First-principles data

Crystal & Space group & System & Theory & Result \\
\hline
InGaTe & P3m1 & (11-20) surface, 8.3 Å film & LDA & E_vac − E_F 4.1 eV \\
Sn₃VS₈ & R3̄m & neutral Sn-on-S antisite defect (next to 2 Sn and 1 V), 24-atom cell & PBEsol & electronic density of states near the Fermi level (within about 0.4 eV) 0.346 states/eV per atom; spin polarization around the Fermi energy 35.06 %; total spin magnetic moment of the cell 3.285 μ_B; highest spin magnetic moment among all atomic sites 1.291 μ_B \\